Computed values

[r2SCAN] nickel monoaluminide (Pm-3m), in tension along [110], other stresses relaxed (remark: past the first instability in r2SCAN): bond distance r_Ni–Al (bond with the largest elongation, ε_tensile = 10%) = 2.608 Å, bond distance r_Ni–Al (bond with the largest elongation, ε_tensile = 12.5%) = 2.646 Å, bond distance r_Ni–Al (bond with the largest elongation, ε_tensile = 15%) = 2.685 Å, bond distance r_Ni–Al (bond with the largest elongation, ε_tensile = 17.5%) = 2.725 Å, bond distance r_Ni–Al (bond with the largest elongation, ε_tensile = 20%) = 2.767 Å, bond distance r_Ni–Al (bond with the largest elongation, ε_tensile = 22.5%) = 2.809 Å